monoclinic In3Ga3P2Sb4 (space group Cm, no. 8), Sn_{In} (site 1 of 3), on 1 of 9 sublattice sites | HSE12 | electronic density of states near the Fermi level (within about 0.4 eV): 0.094 states/eV per atom
orthorhombic Ti13Si3 (space group Pmm2, no. 25), V_{Si}^{×} (site 1 of 3), 32-atom supercell | SOGGA | electronic density of states near the Fermi level (within about 0.4 eV): 1.106 states/eV per atom
rhombohedral MgSc2Hf (space group R-3m, no. 166), V_{Mg}^{×}, 36-atom supercell | DFT-r2SCAN | electronic density of states near the Fermi level (within about 0.4 eV): 1.206 states/eV per atom
fluorite-type PtSn2 | WC | electronic density of states near the Fermi level (within about 0.4 eV): 0.373 states/eV per atom
orthorhombic FeAl6 (space group Cmcm, no. 63), Ge_{Al} (site 2 of 3), on 1 of 24 sublattice sites | DFT-HSE06 | electronic density of states near the Fermi level (within about 0.4 eV): 0.247 states/eV per atom
La4Sb3Bi (space group I4/mmm) | MGGAC (remark: doubtful: the average over energy may be far from the value at the Fermi level itself, and can even change the other way) | electronic density of states near the Fermi level (within about 0.4 eV): 0.092 states/eV per atom
tetragonal Ru4GeSi3 (space group P4/mmm, no. 123), In_{Ge}, on 1 of 4 sublattice sites | DFT-HSE06 | electronic density of states near the Fermi level (within about 0.4 eV): 0.137 states/eV per atom
HfMoN2 (space group P312), V substituting for Mo (site 3 of 3), 1 in 9 | DFT-PBEsol | electronic density of states near the Fermi level (within about 0.4 eV): 0.327 states/eV per atom